Calculated properties

methylated amorphous SiO2 (a model of SiOCH), with 2.8 Si-CH3 and 1.4 OH per nm², reaction O-H* + SiMe3(NHSiMe3) → O-SiMe3* + SiMe3(NH2) (SiMe3(NHSiMe3) = hexamethyldisilazane), 1.45 nm² cell, gas at 10 Pa
functional: transition-state theory on optB88-vdW//r2SCAN+rVV10
remark: r2SCAN+rVV10 missed its lab check on sticking probabilities; one patch of a glass that a learned potential made; the slab may have a lower form
E<sub>a</sub>(from adsorbed state, 250 °C) in the Arrhenius rate law: 0.78 eV
log10[k(250 °C)/s⁻¹] for the adsorbed precursor state reacting: 4.1
log k<sub>b</sub> (base 10, backward reaction, s⁻¹) at 250 °C: 0.7
log10 of the fraction of impinging molecules that react at 250 °C: -3.6

bare Ru(0001), reaction HfCp2Me2 → C12H15Hf* + H* (by C-H scission; HfCp2Me2 = bis(cyclopentadienyl)dimethylhafnium) at a full inhibitor layer of pyridine (bound by pyridine → pyridine*; 2.5 per nm²), less one molecule per cell,, 1.57 nm² cell, gas at 10 Pa
functional: transition-state theory on r2SCAN+rVV10
remark: not checked against measurements; with estimated vibrations
E<sub>a</sub>(from adsorbed state, 250 °C) in the Arrhenius rate law: 0.44 eV
log₁₀ of the Arrhenius prefactor for the surface reaction starting from the adsorbed state, in s⁻¹, at 250 °C: 13.1
log10[k(250 °C)/s⁻¹] for the adsorbed precursor state reacting: 8.9
log k<sub>b</sub> (base 10, backward reaction, s⁻¹) at 250 °C: 2.9
log10 of the fraction of impinging molecules that react at 250 °C: 0.0

amorphous Si<sub>3</sub>N<sub>4</sub> with 4.3 NH<sub>2</sub> and 4.3 NH per 100 Å² of surface, reaction N-H* + HfCp(NMe2)3 → N-Hf(C5H5)(NMe2)2* + HNMe2 (HfCp(NMe2)3 = (cyclopentadienyl)tris(dimethylamido)hafnium) at a full inhibitor layer of hexafluoroacetylacetone (enol) (bound by Hhfac + NH2* → C5HO2F6* + NH3; 1.7 per nm²), 1.16 nm² cell, gas at 10 Pa
functional: transition-state theory on rev-vdW-DF2//r2SCAN+rVV10
remark: not checked against measurements; an unconfirmed saddle; its edge-sharing tetrahedra may be unusually reactive; one patch of a glass that a learned potential made; the slab has a lower form; with estimated vibrations
E<sub>a</sub>(from adsorbed state, 250 °C) in the Arrhenius rate law: 2.02 eV
log10[k(250 °C)/s⁻¹] for the adsorbed precursor state reacting: -8.5
log10 of the fraction of impinging molecules that react at 250 °C: -26.1

bare Cu(111) slab, reaction C11H19O2* + H2 → Hthd + H* at a full inhibitor layer of 2,2,6,6-tetramethyl-3,5-heptanedione (enol) (bound by Hthd → C11H19O2* + ½ H2; 1.3 per nm²), 1.48 nm² cell, gas at 10 Pa
functional: transition-state theory on rev-vdW-DF2//r2SCAN+rVV10
remark: r2SCAN+rVV10 missed its lab check on layers' densities and losses
E<sub>a</sub>(from adsorbed state, 250 °C) in the Arrhenius rate law: 0.28 eV
log10[k(250 °C)/s⁻¹] for the adsorbed precursor state reacting: 8.6
log k<sub>b</sub> (base 10, backward reaction, s⁻¹) at 250 °C: 2.6
Arrhenius activation energy for desorption of the gaseous product at 250 °C: 0.87 eV
lg(k<sub>des</sub>/s⁻¹) for gaseous product desorption, T = 250 °C: 8.7
log10 of the fraction of impinging molecules that react at 250 °C: -5.8

a-Al<sub>2</sub>O<sub>3</sub> slab with 7.2 surface OH per nm², reaction O-[C2H6ClSi]* + MoO2Cl2 → O-MoO2Cl* + [C2H6ClSi]Cl at a full inhibitor layer of dichlorodimethylsilane (bound by SiMe2Cl2 + H* → SiC2H6Cl* + HCl; 3.6 per nm²), 1.11 nm² cell, gas at 10 Pa
functional: transition-state theory on HSE06-D3(BJ)//r2SCAN+rVV10
remark: not checked against measurements; one patch of a glass that a learned potential made; the slab has a lower form; with estimated vibrations
E<sub>a</sub>(from adsorbed state, 400 °C) in the Arrhenius rate law: 2.06 eV
log10[k(400 °C)/s⁻¹] for the adsorbed precursor state reacting: -3.1
log k<sub>b</sub> (base 10, backward reaction, s⁻¹) at 400 °C: 8.6
log10 of the fraction of impinging molecules that react at 400 °C: -16.6

clean TiN(100), reaction EtSH → SEt* + H* (by S-H scission, on the surface's metal atoms; EtSH = ethanethiol), 1.16 nm² cell, gas at 10 Pa
functional: transition-state theory on optB88-vdW//r2SCAN+rVV10
remark: r2SCAN+rVV10 missed its lab check on sticking probabilities; a structure isn't fully relaxed
E<sub>a</sub>(from adsorbed state, 250 °C) in the Arrhenius rate law: 0.52 eV
log10[k(250 °C)/s⁻¹] for the adsorbed precursor state reacting: 8.0
log k<sub>b</sub> (base 10, backward reaction, s⁻¹) at 250 °C: 4.9
log10 of the fraction of impinging molecules that react at 250 °C: -1.3

Cu<sub>2</sub>O(100) with 5.6 bridging OH per 100 Å² (model for the native oxide on copper), reaction [C2H3O2]* + Hf(NMe2)4 → NMe2* + [C2H3O2]Hf(NMe2)3* (Hf(NMe2)4 = tetrakis(dimethylamido)hafnium) at a full inhibitor layer of acetic acid (bound by AcOH + OH* → C2H3O2* + H2O; 5.6 per nm²), 1.43 nm² cell, gas at 10 Pa
functional: transition-state theory on optB88-vdW//r2SCAN+rVV10
remark: not checked against measurements; an unconfirmed saddle; with estimated vibrations
E<sub>a</sub>(from adsorbed state, 250 °C) in the Arrhenius rate law: 1.55 eV
log10[k(250 °C)/s⁻¹] for the adsorbed precursor state reacting: -1.8
lg(r<sub>f</sub> / s⁻¹) per site, reverse reaction excluded, T = 250 °C: -16.0

a-HfO<sub>2</sub> slab with 6.7 surface OH per nm², reaction O-H* + Hf(NMe2)4 → O-Hf(NMe2)3* + HNMe2 (Hf(NMe2)4 = tetrakis(dimethylamido)hafnium) at a full inhibitor layer of methoxytrimethylsilane (bound by SiMe3(OMe) + H* → SiC3H9* + CH4O; 2.5 per nm²), 1.19 nm² cell, gas at 10 Pa
functional: transition-state theory on HSE06-D3(BJ)//r2SCAN+rVV10
remark: not checked against measurements; a surface atom is drawn up, over an unknown barrier; one patch of a glass that a learned potential made; the top may be a constrained point on the way into the layer; with estimated vibrations
E<sub>a</sub>(from adsorbed state, 250 °C) in the Arrhenius rate law: 1.62 eV
log10[k(250 °C)/s⁻¹] for the adsorbed precursor state reacting: -5.8
log k<sub>b</sub> (base 10, backward reaction, s⁻¹) at 250 °C: 5.6
log10 of the fraction of impinging molecules that react at 250 °C: -16.2

hydroxylated m-ZrO<sub>2</sub>(-111) with 4.5 bridging OH/nm², reaction O-H* + Ru(EtCp)2 → O-Ru(EtCp)* + EtCpH (Ru(EtCp)2 = bis(ethylcyclopentadienyl)ruthenium) at a full inhibitor layer of acetic acid (bound by AcOH + OH* → C2H3O2* + H2O; 4.5 per nm²), less one molecule per cell,, 1.33 nm² cell, gas at 10 Pa
functional: transition-state theory on r2SCAN+rVV10
remark: not checked against measurements; with estimated vibrations
E<sub>a</sub>(from adsorbed state, 250 °C) in the Arrhenius rate law: 3.00 eV
log₁₀ of the Arrhenius prefactor for the surface reaction starting from the adsorbed state, in s⁻¹, at 250 °C: 12.5
log10[k(250 °C)/s⁻¹] for the adsorbed precursor state reacting: -16.4
log k<sub>b</sub> (base 10, backward reaction, s⁻¹) at 250 °C: 5.4
log10 of the fraction of impinging molecules that react at 250 °C: -24.8

a-InGaZnO<sub>4</sub> slab with 6.9 surface OH per nm², reaction aniline → NHPh* + H* (by N-H scission), 1.16 nm² cell, gas at 10 Pa
functional: transition-state theory on HSE06-D3(BJ)//r2SCAN+rVV10
remark: r2SCAN+rVV10 missed its lab check on sticking probabilities; one patch of a glass that a learned potential made; the slab has a lower form; with estimated vibrations
E<sub>a</sub>(from adsorbed state, 250 °C) in the Arrhenius rate law: 0.52 eV
log10[k(250 °C)/s⁻¹] for the adsorbed precursor state reacting: 8.3
log k<sub>b</sub> (base 10, backward reaction, s⁻¹) at 250 °C: 6.8
lg(r<sub>f</sub> / s⁻¹) per site, reverse reaction excluded, T = 250 °C: 4.2

amorphous TiO2 with 4.1 OH per nm², reaction O-H* + MoCl5 → O-MoCl4* + HCl at a full inhibitor layer of bis(dimethylamino)dimethylsilane (bound by SiMe2(NMe2)2 + H* → SiC4H12N* + C2H7N; 2.0 per nm²), 1.46 nm² cell, gas at 10 Pa
functional: transition-state theory on HSE06-D3(BJ)//r2SCAN+rVV10
remark: not checked against measurements; its electronic state is in doubt; one patch of a glass that a learned potential made; the adsorbed precursor is ionized, so this holds only at about one per cell; with estimated vibrations
E<sub>a</sub>(from adsorbed state, 400 °C) in the Arrhenius rate law: 0.48 eV
log10[k(400 °C)/s⁻¹] for the adsorbed precursor state reacting: 9.0

amorphous Ta2O5 with 4.7 OH per nm², reaction [C2H3O2]* + MoCl5 → Cl* + [C2H3O2]MoCl4* at a full inhibitor layer of acetic acid (bound by AcOH + OH* → C2H3O2* + H2O; 3.9 per nm²), 1.27 nm² cell, gas at 10 Pa
functional: transition-state theory on r2SCAN+rVV10
remark: not checked against measurements; from a constrained structure, not a true saddle; one patch of a glass that a learned potential made; the slab has a lower form; with estimated vibrations
E<sub>a</sub>(from adsorbed state, 400 °C) in the Arrhenius rate law: 0.59 eV
log₁₀ of the Arrhenius prefactor for the surface reaction starting from the adsorbed state, in s⁻¹, at 400 °C: 13.2
log10[k(400 °C)/s⁻¹] for the adsorbed precursor state reacting: 8.8
lg(r<sub>f</sub> / s⁻¹) per site, reverse reaction excluded, T = 400 °C: 4.1

amorphous RuO<sub>2</sub> film on Ru(0001) bearing 3.8 OH/nm² (model of the native oxide on Ru), reaction Ru(tmm)(CO)3 → Ru(tmm)(CO)2* + CO (Ru(tmm)(CO)3 = tricarbonyl(trimethylenemethane)ruthenium) at a full inhibitor layer of aniline (bound by aniline + OH* → C6H6N* + H2O; 3.8 per nm²), less one molecule per cell,, 1.57 nm² cell, gas at 10 Pa
functional: transition-state theory on r2SCAN+rVV10
remark: not checked against measurements; from a constrained structure, not a true saddle; one patch of a glass that a learned potential made; the true top may be higher; with estimated vibrations
E<sub>a</sub>(from adsorbed state, 250 °C) in the Arrhenius rate law: 1.41 eV
log₁₀ of the Arrhenius prefactor for the surface reaction starting from the adsorbed state, in s⁻¹, at 250 °C: 12.4
log10[k(250 °C)/s⁻¹] for the adsorbed precursor state reacting: -1.1
log10 of the fraction of impinging molecules that react at 250 °C: -10.9

amorphous WO3 with 4.1 OH per nm² (a model of tungsten's native oxide), reaction O-H* + Hf(NMe2)4 → O-Hf(NMe2)3* + HNMe2 (Hf(NMe2)4 = tetrakis(dimethylamido)hafnium) at a full inhibitor layer of acetic acid (bound by AcOH + OH* → C2H3O2* + H2O; 3.4 per nm²), 1.46 nm² cell, gas at 10 Pa
functional: transition-state theory on rev-vdW-DF2//r2SCAN+rVV10
remark: not checked against measurements; from a constrained structure, not a true saddle; may be too low, as electrons probably enter the slab's coarsely sampled conduction band; one patch of a glass that a learned potential made; the true top may be higher; with estimated vibrations
E<sub>a</sub>(from adsorbed state, 250 °C) in the Arrhenius rate law: 0.64 eV
log10[k(250 °C)/s⁻¹] for the adsorbed precursor state reacting: 7.3
log k<sub>b</sub> (base 10, backward reaction, s⁻¹) at 250 °C: 5.2
log10 of the fraction of impinging molecules that react at 250 °C: -5.1

bare W(110) slab, reaction AlMe2(OiPr) → AlMe(OiPr)* + Me* (AlMe2(OiPr) = isopropoxodimethylaluminium) at a full inhibitor layer of (dimethylamino)trimethylsilane (bound by SiMe3(NMe2) → SiC5H14N* + ½ H2; 2.0 per nm²), 1.48 nm² cell, gas at 10 Pa
functional: transition-state theory on rev-vdW-DF2//r2SCAN+rVV10
remark: not checked against measurements; from a constrained structure, not a true saddle; the top may be a constrained point on the way into the layer; with estimated vibrations
E<sub>a</sub>(from adsorbed state, 250 °C) in the Arrhenius rate law: 0.73 eV
log10[k(250 °C)/s⁻¹] for the adsorbed precursor state reacting: 5.0
log k<sub>b</sub> (base 10, backward reaction, s⁻¹) at 250 °C: -0.1
lg(r<sub>f</sub> / s⁻¹) per site, reverse reaction excluded, T = 250 °C: -4.7

bare Mo(110) slab, reaction Et2S → C4H9S* + H* (by C-H scission; Et2S = diethyl sulfide), 1.12 nm² cell, gas at 10 Pa
functional: transition-state theory on optB88-vdW//r2SCAN+rVV10
remark: r2SCAN+rVV10 missed its lab check on sticking probabilities
E<sub>a</sub>(from adsorbed state, 250 °C) in the Arrhenius rate law: 0.56 eV
log10[k(250 °C)/s⁻¹] for the adsorbed precursor state reacting: 7.5
log k<sub>b</sub> (base 10, backward reaction, s⁻¹) at 250 °C: 3.6
log10 of the fraction of impinging molecules that react at 250 °C: 0.0